compound	space group	theory	calculated band-gap energy [eV]
orthorhombic InGaAlN3	Imm2	HSE06@PBE	2.32